Calculated properties

Task: estimate the rVV10 result for HfSeTe in P3m1 (at 3 GPa).
Answer: average volume per atom 26.4 A^3/atom

Q: What does HSE06 give for LiNO2 in Imm2?
A: The ΔEf is -0.89 eV/atom.
Measurements on LiNO2 (phase not stated) find a formation enthalpy of -372.4 kJ/mol (298 K).

Q: What does PET-OMAD-S (machine-learned potential) give for Ca2MgY in P4mm?
A: The GH is 12.42 GPa, the aggregate Young's modulus Y (VRH) is 31.87 GPa, the elastic constant C11 is 40.18 GPa, the elastic constant C12 is 11.54 GPa, the elastic constant C13 is 22.18 GPa and the elastic constant C33 is 28.68 GPa.

Task: estimate the LDA result for lithium iodate (LiIO3) in Pmn2_1.
Answer: conduction-band effective mass 0.64 m0

Q: What does PET-MAD-S 1.6 (machine-learned potential) give for Y2Ru2Zn in Immm (+2.4% shear strain between [010] and [100])?
A: The elastic strain energy is 1.567 meV atom⁻¹ and the shearing stress is 1.051 GPa.

Q: What does DD-r²SCANH give for Sc2Te3 in P21/m?
A: The calculated minimum direct band gap is 1.120 eV.

Task: estimate the mBEEF result for YNiAs in P63/mmc.
Answer: ΔEf -1.17 eV/atom

Task: estimate the r2SCAN result for scheelite-type scandium orthovanadate (+1% biaxial strain in the (110) plane).
Answer: lowest q = 0 optical phonon frequency ν_opt (minus sign if imaginary) 179.6 1/cm, direction-averaged optical dielectric constant 5.511 and n_avg (long-wavelength limit, mean over directions) 2.348

Q: What does PET-OMAD-S+D3(BJ) (machine-learned potential) give for wurtzite boron monophosphide (-0.8% uniaxial strain along [0001])?
A: The elastic strain energy is 0.877 meV atom⁻¹ and the uniaxial stress σ (positive in tension) is -3.290 GPa.

Task: estimate the PBEsol result for Ge5C in Imm2.
Answer: ΔEf 0.30 eV/atom

Task: estimate the LDA result for FeNbP in F-43m.
Answer: conduction-band effective mass 0.27 m0

Task: estimate the HSE06 result for Al2GaPAs2 in Imm2.
Answer: calculated minimum direct band gap 2.464 eV

Task: estimate the SevenNet-l3i5 (machine-learned potential) result for GaIn4As5 in Imm2.
Answer: GH 23.14 GPa, aggregate Young's modulus Y (VRH) 60.28 GPa, Poisson's ratio νH in the Hill approximation 0.302, hardness (Vickers, empirical estimate) 3.495 GPa, polycrystalline longitudinal sound velocity 3.934 km s⁻¹ and S-wave velocity of the polycrystalline material 2.094 km s⁻¹

Q: What does WC give for Si3C in P3m1?
A: The density of states within about 0.4 eV of the Fermi energy is 0.187 states/eV per atom.

Q: What does SevenNet-0 (machine-learned potential) give for TiZnBaSe4 in P4/nbm?
A: The bulk modulus K is 21 GPa.

Task: estimate the r²SCAN+D3(BJ)+SOC result for Mg2HgZn2Te5 in R3m.
Answer: hole effective mass mh* harmonically averaged over directions 0.203 m0